When CoNiSi4 in P4/mmm, no. 123 is calculated with PBE, the density of states within about 0.2 eV of the Fermi level is 0.195 states/eV per atom. When AgC2KMo2 in P-6m2, no. 187 ([0001] axis strained uniaxially by +0.75%) is calculated with RPBE, the density of states within about 0.2 eV of the Fermi level is 0.668 states/eV per atom, the energy relative to the unstrained cell is 0.493 meV/atom and the uniaxial stress, positive in tension is 1.115 GPa. We ran AM05 on PbHgSSe in P4/mmm (on the lattice of PbCdSSe) and found that its density of states within about 0.2 eV of the Fermi level is 0.280 states/eV per atom and its mean Fermi velocity is 6.354 10⁵ m/s. When NbMoRuCo in Pmmm (+1.2% biaxial strain in the (001) plane) is calculated with LDA, the density of states within about 0.2 eV of the Fermi level is 1.140 states/eV per atom and the mean Fermi velocity is 4.233 10⁵ m/s.